Compound; Symmetry; Functional; avg. Bader charge (Sc) [e]; avg. Bader charge (O) [e]; avg. Bader charge (N) [e]
Sc5ON4; #71; r²SCAN; 1.84; -1.50; -1.92